- ScPt2In2 [Pmmn]: DFT (r2SCAN) net magnetic moment 0.00 μB/atom
- Ba3Ru2IrO9 [R-3m]: DFT (r2SCAN) net magnetic moment 0.00 μB/atom
- Co5Ga3 [Cmmm]: DFT (r2SCAN) net magnetic moment 0.76 μB/atom
- GeSi31O64 [C2]: DFT (r2SCAN) net magnetic moment 0.00 μB/atom
- CaAl2O4 [P21/c]: SCAN net magnetic moment 0.00 μB/atom
- NaLaTe2O8 [I-4]: hybrid DFT (HSE06) net magnetic moment 0.00 μB/atom
- Fe3Pd4 [I4/mmm]: DFT (r2SCAN) net magnetic moment 1.55 μB/atom
- K2GeTe4 [P21/c]: DFT (r2SCAN) net magnetic moment 0.00 μB/atom
- Cu2SiSe3 [Cc]: r2SCAN+rVV10 net magnetic moment 0.00 μB/atom
- CsSmZnTe3 [Cmcm]: hybrid DFT (HSE06) (remark: 4f moments left out) net magnetic moment 0.00 μB/atom
- Cu2NiSiO5 [C2/m]: r2SCAN+U net magnetic moment 0.00 μB/atom
- K2Na2NbW3O12 [Pmm2]: DFT (r2SCAN) net magnetic moment 0.00 μB/atom
- Sr2Pd6Ge [C2/m]: revTPSS net magnetic moment 0.00 μB/atom
- CoNi47Ge16 [I4/mmm]: DFT (r2SCAN) net magnetic moment 0.00 μB/atom
- YCr(BO3)2 [R-3]: r2SCAN+U+rVV10 (remark: the magnetic order is undecided) net magnetic moment 0.30 μB/atom
- RbSbSe2 [P-1]: DFT (r2SCAN) net magnetic moment 0.00 μB/atom
- KFeH4P4O14 [P-1]: r2SCAN+rVV10 net magnetic moment 0.00 μB/atom
- Ba2GeSe4 [P21/m]: r2SCAN+rVV10 net magnetic moment 0.00 μB/atom
- scheelite-type KIO4: hybrid DFT (HSE06) net magnetic moment 0.00 μB/atom
- BaRhAl4 [Pmma]: DFT (r2SCAN) net magnetic moment 0.00 μB/atom
- LiSbBr4 [P2/m]: r2SCAN+rVV10 net magnetic moment 0.00 μB/atom
- La4AuBr5 [C2/m]: r2SCAN+rVV10 net magnetic moment 0.00 μB/atom
- Cu2ZnGeSe2S2 [Pmn21]: DFT (r2SCAN) net magnetic moment 0.00 μB/atom
- CaReN3 [C2/c]: DFT (r2SCAN) net magnetic moment 0.00 μB/atom